crystal; case; functional; remark; result
α-cristobalite SiO2(101) with OSiMe3 and OH coverages of 2.4 and 2.4 nm⁻²; Ta atom (bonded to 5 Cl, and to O of the surface) of intact adsorbed TaCl5, coverage 0.61 × 10¹⁴ cm⁻²; r²SCAN+rVV10; one of several forms of this termination; "shortest bond length Ta-Cl 2.26 Å; longest bond length Ta-Cl 2.36 Å; bond length Ta-O (to the surface) 2.28 Å; height above the adsorbate-free surface's top heavy atom -1.2 Å"
third intermediate in the aqueous cleavage of the Si-Ge bond of SiH(GeH3)2-GeH3 (a cluster model of SiGe) by HF2⁻; "3 further explicit waters, etchant at 1 mol/L, associative path; at this point: with the bond broken and a new group on the center"; ωB97M-V/SMD//B3LYP-D4; -; "intrinsic atomic orbital charge on the central Si 0.89 e; intrinsic atomic orbital charge on the leaving Ge -0.38 e"
CH4(ads) on Ir(211); -; rev-vdW-DF2; this method missed its lab check on binding energies; "harmonic free energy of adsorption at 10 Pa (200 °C) 0.68 eV; harmonic free energy of adsorption at 10 Pa (300 °C) 0.86 eV; harmonic free energy of adsorption at 10 Pa (400 °C) 1.04 eV"
the reaction cyclo[CH2CH2CH2CH2CH2]* → cyclo[CH2CH2CH2CH2CH]* + H* on Al/Sc-terminated Al3Sc(111); -; r²SCAN+rVV10//rev-vdW-DF2; not checked against measurements; reaction energy (each species adsorbed separately) 0.07 eV
amorphous In-Ga-Zn oxide (In:Ga:Zn = 4:2:3); "O atom (neighbours Ga at 1.88 Å (which has 4 O), In at 2.19 Å (5 O), In at 2.33 Å (6 O), In at 2.41 Å (6 O); 2.99 Å from the defect) at an O vacancy (charge +1; the missing O was bonded to 1 In and 2 Ga; nearest metals Ga at 1.8 Å, In at 1.9 Å, Ga at 2.9 Å, In at 3.0 Å and Zn at 3.3 Å)"; r2SCAN; "a learned potential made the glass; this form is never the stable one in HSE06"; "net s spin on the atom (in its PAW sphere) 0.003 electrons; net p spin on the atom (in its PAW sphere) 0.059 electrons"
Sc_Al substitutional defect at the 180° DW on (11-20) in wz-AlN; IDB in the armchair configuration, defect charge q = 0, DW area of 107 Å² per defect; r²SCAN+rVV10; not checked against measurements; "binding energy to the wall (positive if they attract) 0.045 eV; size of its energy difference between the two domains 0.000 eV"
asymmetric 44.4° grain boundary (1 -11 5)/(-1 -1 1) (Σ21) in bcc W; -; RPBE; not checked against measurements; grain boundary energy 2.5 J/m²
gas-phase dissociative ionization e⁻ + SiMe(NH2)2 → SiMe(NH2)⁺ + NH2 + 2 e⁻; -; r²SCAN-D4//ωB97X-D3(BJ); not checked against measurements; thermochemical threshold energy at 0 K 10.56 eV
an isolated pair of neutral As and Pd atoms; lowest electronic state found, relative to the separate atoms; scalar-relativistic LDA; not checked against measurements; interaction energy (2.2 Å apart) -3.088 eV
amorphous InGaZnO_x (In/Ga/Zn molar ratio 5/1/6); "O atom (bonded to 3 Zn; 3.59 Å from the defect) at interstitial H (charge -1; as H on metal; nearest metals Zn at 1.7 Å, Zn at 1.8 Å, Zn at 2.7 Å, Zn at 3.1 Å and Zn at 3.2 Å)"; r2SCAN; "such values missed their lab check; a learned potential made the glass; usually not the lowest form at this charge"; "quadrupole coupling C_Q of ¹⁷O 4.26 MHz; field-gradient asymmetry η 0.56"
low-density a-InGaZnO4 (ρ = 5.53 g/cm³); "Zn atom (bonded to 4 O; 3.15 Å from the defect) at an O vacancy holding one H (charge -1; as H on metal; the missing O was bonded to 2 In and 1 Zn; nearest metals In at 2.0 Å, In at 2.1 Å, Zn at 2.7 Å, Zn at 3.5 Å and In at 3.6 Å)"; LAK on r²SCAN geometries; "such values missed their lab check; a learned potential made the glass; it may ionize in a larger cell; metals trap two of the electrons, and in HSE06 such forms are almost never as stable as charge +1"; quadrupole coupling C_Q of ⁶⁷Zn -21.4 MHz
non-crystalline Si3N4 with 4.3 surface NH2 and 4.3 surface NH per square nanometer; reaction NH2* + Si(nBu)(OH)3 → C4H11O3Si* + NH3 (Si(nBu)(OH)3 = butyltrihydroxysilane), A = 1.16 nm² per cell; ωB97M-V//r²SCAN+rVV10; "r2SCAN+rVV10 missed its lab check on barriers; its edge-sharing tetrahedra may be unusually reactive; one patch of a glass that a learned potential made; the slab has a lower form"; "activation barrier (from the adsorbed state) 1.11 eV; transition-state energy (relative to the separated reactants) -0.31 eV"